Calculated properties

According to an estimate of Ce³⁺'s light (r2SCAN+U ΔSCF and a learned potential's force constants), YSeCl [Pmmn] has an estimated Ce³⁺ Stokes shift of 0.33 eV and an estimated PL linewidth of each Ce(III) doublet component at T = 300 K of 221 meV.